Simulation summary

## orthorhombic MnCoN in No. 62
PET-OMat-S (machine-learned potential) results
atomic volume: 9.1 Å³ per atom

## monoclinic NbWAs2P2 in No. 8, +3% [001] uniaxial strain
r2SCAN results
atomic volume: 16.8 Å³ per atom

## tetragonal RuIrGeSi in No. 99
SevenNet-l3i5 (machine-learned potential) results
atomic volume: 13.9 Å³ per atom

## hexagonal SnMoSe4 in No. 187, P = 6 GPa
rev-vdW-DF2 results
atomic volume: 20.6 Å³ per atom